According to DFT-r2SCAN, ZrTi2CN2 in #156 (+1% uniaxial deformation along [1-100]) has a cell volume per atom of 10.7 Å^3/atom. According to MACE-MPA-0 (machine-learned potential), AlGaCu2O4 in #164 has a bulk modulus of 151 GPa.